First-principles data

Task: estimate the LAK on r2SCAN geometries result for a Ga atom (bonded to 4 O; 3.22 Å from the defect) at interstitial H (charge -1; as H on metal; nearest metals Zn at 1.8 Å, In at 2.0 Å, Ga at 2.8 Å, Ga at 3.1 Å and In at 3.2 Å) in InGaZnO₄ (amorphous) (remark: such values missed their lab check; a learned potential made the glass; usually not the lowest form at this charge).
Answer: C_Q(⁷¹Ga) 18.9 MHz

Q: What does PBEsol on HSE06 geometries give for Ge on Si's site next to interstitial Si in diamond cubic Si in Fd-3m (charge -1, spin 1/2, about Cs symmetry, nucleus: Si with 4 Si at 2.35 to 2.37 Å, 5.24 Å from the atom with the most spin, mean of 2 alike) (remark: probably depends on the cell's size; sensitive to the k-mesh)?
A: The spin-up minus spin-down electron count in the atom's Voronoi cell is 0.016 electrons.

Q: What does HSE06 + Boltzmann transport with a constant relaxation time give for orthorhombic Ca₂Hg in Pnma (at the r2SCAN equilibrium geometry, lattice constants ordered b < a < c) (remark: the same calculation in r2SCAN missed its lab check on Hall coefficients for a constant mean free path; so anisotropic that a polycrystal's value can lie far from the mean)?
A: The ordinary Hall effect (OHE) coefficient in a weak a-axis magnetic field at 295 K (negative for electrons) is -7.62 ×10⁻¹⁰ m³/C, the low-field Hall coefficient R_0 for H ∥ b at T = 295 K is -9.69 ×10⁻¹⁰ m³/C, the low-field ordinary R_H (295 K, H ∥ c) is -6.59 ×10⁻¹⁰ m³/C and the ordinary ⟨R_H⟩ (295 K, B → 0, orientation average) is -7.96 ×10⁻¹⁰ m³/C.

Q: What does LAK + Landauer transport give for the Σ89 (994)[1-10] symmetric tilt grain boundary in bcc Mo (remark: the same calculation in r2SCAN missed its lab check)?
A: The AR is 0.856 fΩ m², the mean electron reflectivity is 49.5 % and the area-normalised Landauer conductance, G/A is 0.5785 ×10¹⁵ S/m².

Q: What does HSE06 give for Ge incorporated on the S sublattice (Ge_S) in 2H-S₂W in P6₃/mmc?
A: The r_min(Ge–W), charge state q = 0 is 2.53 Å, the Ge displacement from the ideal lattice site, charge state 0 is 0.28 Å, the r_min(Ge–W), charge state q = -1 is 2.52 Å and the Ge displacement from the ideal lattice site, charge state -1 is 0.19 Å.

Q: What does B2GP-PLYP-D3(BJ)//ωB97X-D3(BJ) give for the gas-phase ion-pair formation e⁻ + Ni(CNMe) → Ni⁺ + CNMe⁻ (as loosely held pieces) + e⁻ (CNMe: methyl isocyanide) (remark: not checked against measurements)?
A: The thermochemical threshold at 0 K is 10.43 eV.

Q: What does RPBE give for Cl substituting for Si at the coincidence interface of Si-terminated CoSi2(111) with bcc Ta(110) (one solute atom per 1.22 nm², with Ta strained 0.5% and -1.5% to fit a 5:8 surface-cell match at 24.7° rotation) (remark: not checked against measurements; an idealized interface, with no sites tried inside the Ta)?
A: The minimum segregation energy over all sites, relative to a substitutional site in bulk CoSi₂ (negative if bound) is -0.74 eV.

Q: What does HSE06 + Boltzmann transport with a constant mean free path give for orthorhombic GeNV₃ in Cmcm (DFT-r2SCAN optimised structure, a_0 < c_0 < b_0) (remark: the same calculation in r2SCAN missed its lab check; a lower, magnetic state may exist)?
A: The 295 K Hall concentration (unsigned, from the mean Hall coefficient) is 2.96 ×10²² cm⁻³ and the Hall mobility per nanometre of carrier mean free path (T = 295 K) is 1.59 cm2/V·s.

Q: What does r2SCAN give for Ni-substituting Al at the [001] symmetric tilt Σ5 (310) grain boundary in CsCl-type NiAl (a single antisite in a boundary cell of area 0.78 nm²) (remark: not checked against measurements)?
A: The minimum segregation energy over all sites, relative to a substitutional site in bulk NiAl (negative if bound) is -0.93 eV.

Q: What does transition-state theory on ωB97M-V//r2SCAN+rVV10 give for the reaction Mo(CO)6 → Mo(CO)5* + CO at a full inhibitor layer of trichloro(propyl)silane (bound by Si(nPr)Cl3 + H* → SiC3H7Cl2* + HCl; 2.7 per nm²), less one molecule per cell, on amorphous Al₂O₃ with 7.2 OH/nm² (1.11 nm² supercell, gas pressure 10 Pa) (remark: not checked against measurements; an unconfirmed saddle; one patch of a glass that a learned potential made; the slab has a lower form; with estimated vibrations)?
A: The Arrhenius activation energy at 250 °C, relative to the adsorbed state is 1.47 eV, the log10 of the forward rate constant from the adsorbed state (s⁻¹) at 250 °C is -2.4, the decadic logarithm of the reverse reaction rate constant, k in s⁻¹, at 250 °C is 6.2 and the log10 of the reactive uptake coefficient at 250 °C is -11.3.

Q: What does ωB97M-V/SMD//B3LYP-D4 with no outer waters give for [NiCl₃(H₂O)₃]- in aqueous media (geometry: octahedral, multiplicity: 3)?
A: The lowest Ni–Cl WBI is 0.25, the largest WBI among the Ni–Cl bonds is 0.26 and the WBI(Ni–OH₂) is 0.13.

Task: estimate the LAK + Boltzmann transport with a constant relaxation time result for tetragonal Be₂CaGe₂ in P4/nmm (relaxed using the r2SCAN functional) (remark: the same calculation in r2SCAN missed its lab check on Hall coefficients for a constant mean free path; so anisotropic that a polycrystal's value can lie far from the mean).
Answer: ordinary Hall effect (OHE) coefficient in a weak a-axis magnetic field at 295 K (negative for electrons) 4.76 ×10⁻¹⁰ m³/C, low-field ordinary R_H (295 K, H ∥ c) 1.28 ×10⁻¹⁰ m³/C and ordinary ⟨R_H⟩ (295 K, B → 0, orientation average) 3.60 ×10⁻¹⁰ m³/C